First-principles data

La$_{3}$YSc$_{4}$O$_{12}$ in Im$\bar{3}$m | PET-OMat-S (machine-learned potential) | lowest zone-center optical phonon frequency (negative if imaginary): -275.2 cm⁻¹
ordered Ba$_{0.5}$Sr$_{0.5}$ZrO$_{3}$ in Pm | rigid-ion Morse (force field) (remark: doubtful) | cell volume per atom: 15 Å3/atom
Bi$_{2}$Se$_{2}$Te, 2D slab, +1.5% biaxial strain in its plane | PBE+D3(BJ) | IP: 6.0 eV
NiFe in P4/nmm, -1% biaxial strain in the (110) plane | DFT (PBE) | near-Fermi-level density of states (DOS, window half-width ≈ 0.2 eV): 0.885 states/eV per atom | average band velocity magnitude at E$_{F}$: 3.073 10⁵ m/s | max. atomic spin moment m$_{s}$: 2.630 Bohr magnetons | strain energy: 1.113 meV per atom | half-trace of the in-plane stress tensor (compression negative): -1.593 GPa; vs observed: unstrained Fe0.5Ni0.5 (alloy, Fm-3m): ordered moment = 2.6 μB (for Fe, neutron diffraction and magnetometry)
A15 Ti$_{3}$Sb | DFT (PBE) | near-Fermi-level density of states (DOS, window half-width ≈ 0.2 eV): 1.705 states/eV per atom
Hf$_{4}$Co$_{7}$Ge$_{6}$ in Im$\bar{3}$m | DFT (PBE) | near-Fermi-level density of states (DOS, window half-width ≈ 0.4 eV): 0.428 states/eV per atom
Fe$_{3}$Ni$_{2}$ in C2/m, +2.4% biaxial strain in the (100) plane, other dimensions held | EAM (force field) (remark: doubtful: this method may have relaxed the cell to another structure than the given one) | strain energy: 16.82 meV per atom | half-trace of the in-plane stress tensor (compression negative): 9.648 GPa
NaAuBr2 in R-3m | r2SCAN meta-GGA (remark: doubtful) | hole conductivity effective mass (directional harmonic mean): 1.071 m₀
Si$_{5}$C$_{3}$Ge$_{2}$ in I$\bar{4}$m2, at 4.5 GPa | DFT (PBE) | a: 3.329 Å | c lattice constant: 24.73 Å | crystal density: 3.900 g cm⁻³ | ⟨d$_{NN}$⟩: 2.041 Å | minimum first-shell coordination distance d$_{min}$ of C: 1.936 Å | d$_{max}$ from C to its first coordination shell: 1.950 Å
ordered Ta$_{2.5}$Nb$_{0.5}$Sb in P$\bar{4}$m2, -1% biaxial strain in the (001) plane | DFT (PBE) | near-Fermi-level density of states (DOS, window half-width ≈ 0.2 eV): 0.367 states/eV per atom | strain energy: 4.822 meV per atom | half-trace of the in-plane stress tensor (compression negative): -4.123 GPa
CsW3O9 in P6/mmm, -0.5% uniaxial strain along [0001] | SevenNet-l3i5 (machine-learned potential) | cell volume per atom: 15 Å3/atom
ordered InAs$_{0.5}$Sb$_{0.5}$ in P3m1, at 1.5 GPa | DFT (PBEsol) | lowest zone-center optical phonon frequency (negative if imaginary): 28.43 cm⁻¹
SrO in P4/nmm | PBE+D3(BJ) | lowest zone-center optical phonon frequency (negative if imaginary): 132.6 cm⁻¹
W2Se3S in Cm, +0.8% biaxial strain in the (001) plane | PET-OMAD-S+D3(BJ) (machine-learned potential) | cell volume per atom: 19 Å3/atom
ordered Mg$_{0.5}$Zn$_{0.5}$SiO$_{3}$ in R3 | SevenNet-l3i5 (machine-learned potential) (remark: without LO-TO splitting) | top zone-centre optical mode: 749 cm⁻¹
Hf$_{3}$NbO$_{8}$ in Pmm2 | DFT (PBEsol) | crystal density: 9.688 g cm⁻³ | ⟨d$_{NN}$⟩: 2.050 Å | a: 3.562 Å | b-axis length: 7.112 Å | c lattice constant: 5.117 Å | mean Nb-site bond distance (CN = 4): 2.033 Å